vacancy-ordered double perovskite Rb2SeBr6 in Fm-3m / DD-r²SCANH / calculated Eg (direct): 3.634 eV
Sc4C2SbAs in P-6m2, +1% biaxial strain in the (11-20) plane / PET-MAD-S 1.6 (machine-learned potential) / V/N: 17.4 Å³ per atom